First-principles data

Within r2SCAN+rVV10 on rescaled r2SCAN geometries, S bound to the Al vacancy in nickel monoaluminide in #221 (8 Ni and 6 Al around the sulfur atom) (remark: not checked against measurements; the lone vacancy reconstructs, with one Ni atom moved from its own site to a site of Al) is found to have a vacancy trapping energy of interstitial sulfur neglecting zero-point energy (positive when trapping is favorable) of 3.91 eV and an energy released when the vacancy captures an interstitial S atom (positive if exothermic, with r²SCAN zero-point correction) of 3.97 eV.
Within RPBE on rescaled r2SCAN geometries, S bound to the Si vacancy in ruthenium monosilicide in #221 (8 Ru and 5 Si around the sulfur atom) (remark: not checked against measurements; the small cell strains the interstitial, raising its energy) is found to have a vacancy trapping energy of interstitial sulfur neglecting zero-point energy (positive when trapping is favorable) of 4.23 eV and an energy released when the vacancy captures an interstitial S atom (positive if exothermic, with r²SCAN zero-point correction) of 4.26 eV.
Within r2SCAN+rVV10 on rescaled r2SCAN geometries, S trapped at a vacancy of Si in TiSi2 in Fddd (S next to 5 Ti and 7 Si) (remark: not checked against measurements) is found to have a vacancy trapping energy of interstitial sulfur neglecting zero-point energy (positive when trapping is favorable) of 5.09 eV and an energy released when the vacancy captures an interstitial S atom (positive if exothermic, with r²SCAN zero-point correction) of 5.09 eV.